* a Ga dangling bond (backed by three N) near the interface of SiO2 on the polar faces of GaN, 0.7 Å into the GaN from interface 1, the Ga face, (0001), of GaN against SiO2, total charge 0, reaction: among the atoms of Ga-F + H2O, a step that breaks Ga-O, Ga-F and O-H and forms Ga-O, Ga-O and F-H: HISS (remark: one path at one site in one model; an end point may not be fully relaxed; may include a change elsewhere in the stack; not checked against measurements) energy of reaction (final minus initial state) 1.56 eV